Calculated properties

bare Ta(110), surface Ta atom (bonded to 10 Ta, and to 2 C of the adsorbate; level with the adsorbate-free surface's top heavy atom) beside reacted C2H4 (split into C2H2 (on Ta) and 2 × H (on Ta)), coverage 0.81 per nm² by r²SCAN+rVV10 (remark: other products may be lower) -> minimum Ta–Ta bond length 2.78 angstrom, largest bond length d(Ta–Ta) 3.37 angstrom, surface–adsorbate Ta–C bond length 2.27 angstrom